Computed values

Q: What does r2SCAN meta-GGA give for ordered Mg0.25Cd0.25Zn0.5S (#121)?
A: The ΔEf is -1.09 eV per atom.

Q: What does r2SCAN meta-GGA give for zinc manganese chromium sulfide (ZnMnCr4S8) (#216)?
A: The ΔEf is -1.09 eV per atom.

Task: estimate the r2SCAN+rVV10 result for BaPtAs2 (Cmcm).
Answer: ΔEf -0.99 eV per atom

Q: What does r2SCAN meta-GGA give for strontium cobalt oxide (SrCo3O6) (#63)?
A: The ΔEf is -1.74 eV per atom.